* Ga3N2Sb (P3m1), (0001) plane strained biaxially by +1.5%: r²SCAN+rVV10 (remark: doubtful: the k-mesh, or the interpolation on it, may be too coarse) electronic DOS in a window of about ±0.2 eV centered on the Fermi energy 0.173 states/eV per atom
* AgPd (P3m1): DFT-PBE electronic DOS in a window of about ±0.2 eV centered on the Fermi energy 0.744 states/eV per atom, mean magnitude of the group velocity on the Fermi surface 4.252 10⁵ m/s
* Cr-Co-Ga compound Cr2CoGa (Fm-3m), pressurized to 1.5 GPa: DFT-PBE electronic DOS in a window of about ±0.2 eV centered on the Fermi energy 1.106 states/eV per atom, mean magnitude of the group velocity on the Fermi surface 1.812 10⁵ m/s, spin polarization near the Fermi level 67.52 %, largest atomic spin magnetic moment 2.234 μ_B
* cesium copper fluoride (Cs2CuF6) (Fm-3m): rSCAN electronic DOS in a window of about ±0.2 eV centered on the Fermi energy 0.594 states/eV per atom, spin polarization near the Fermi level 100 %, largest atomic spin magnetic moment 0.597 μ_B
* tungsten arsenide (WAs) (I41md): WC electronic DOS in a window of about ±0.2 eV centered on the Fermi energy 0.633 states/eV per atom, mean magnitude of the group velocity on the Fermi surface 4.109 10⁵ m/s
* lithium gold germanide (Li2AuGe) (F-43m): PBEsol+D3(BJ) electronic DOS in a window of about ±0.2 eV centered on the Fermi energy 0.245 states/eV per atom, mean magnitude of the group velocity on the Fermi surface 10.07 10⁵ m/s
* platinum nickel silicide (Pt3NiSi4) (Pm), (001) plane strained biaxially by +1%: revPBE electronic DOS in a window of about ±0.2 eV centered on the Fermi energy 0.252 states/eV per atom
* CoNiGeSi (P21), +3% uniaxial strain parallel to [010]: DFT-PBE electronic DOS in a window of about ±0.2 eV centered on the Fermi energy 0.469 states/eV per atom
* B31 NiSi, pressurized to 2 GPa: DFT-PBEsol electronic DOS in a window of about ±0.2 eV centered on the Fermi energy 0.236 states/eV per atom
* PtCo3SiGe3 (Pm): vdW-DF2 electronic DOS in a window of about ±0.2 eV centered on the Fermi energy 0.537 states/eV per atom
* HfZr2Ti2N5 (R-3m), -2.4% biaxial strain in the (0001) plane: DFT-r2SCAN electronic DOS in a window of about ±0.2 eV centered on the Fermi energy 0.361 states/eV per atom
* TiSnS3Se (P3m1): DFT-PBE (remark: doubtful: the smearing may have much effect on the result) electronic DOS in a window of about ±0.2 eV centered on the Fermi energy 0.562 states/eV per atom, largest atomic spin magnetic moment 0.000 μ_B
* Nb3RuCN2 (I4mm), pressurized to 6 GPa: DFT-PBEsol electronic DOS in a window of about ±0.2 eV centered on the Fermi energy 0.551 states/eV per atom
* HfSSe (P-6m2), at 1 GPa: DFT-r2SCAN (remark: doubtful) electronic DOS in a window of about ±0.2 eV centered on the Fermi energy 0.091 states/eV per atom
* TiTaRu2 (P4/mmm), at 8 GPa: DFT-PBE electronic DOS in a window of about ±0.2 eV centered on the Fermi energy 0.773 states/eV per atom, mean magnitude of the group velocity on the Fermi surface 3.143 10⁵ m/s
* titanium platinum iridium silicide (TiPtIr2Si4) (Pm), -3% uniaxial strain parallel to [001]: DFT-PBEsol electronic DOS in a window of about ±0.2 eV centered on the Fermi energy 0.422 states/eV per atom, strain energy per atom 6.801 meV/atom, σ (uniaxial, tension positive) -4.816 GPa